Simulation summary

With PBEsol on HSE06 geometries, we obtain for interstitial C (charge 0; spin moment 2 μB; 4.2 Å into the 4H-SiC from the interface at the Si face (0001) of 4H-SiC; nearest its centre are C at 0.0 Å, C at 1.4 Å and Si at 1.8 Å) in a stack of SiO2 on the polar faces of 4H-SiC (remark: atoms' shifts narrowly missed their lab check; one small model of the interface) an initial-state C 1s binding-energy shift caused by the defect (one atom 1.4 Å from the defect's centre) of -0.40 eV, an initial-state Si 2p binding-energy shift caused by the defect (one atom 1.8 Å from the defect's centre, the lower in value of 2 sorts there) of -0.54 eV, an initial-state Si 2p binding-energy shift caused by the defect (one atom 1.8 Å from the defect's centre, the higher in value of 2 sorts there) of -0.17 eV, an initial-state Si 2p binding-energy shift caused by the defect (mean over 2 atoms 2.6 Å from the defect's centre) of -0.19 eV, an initial-state C 1s binding-energy shift caused by the defect (one atom 2.7 Å from the defect's centre) of -0.28 eV and an initial-state C 1s binding-energy shift caused by the defect (mean over 2 atoms 2.8 Å from the defect's centre) of -0.07 eV.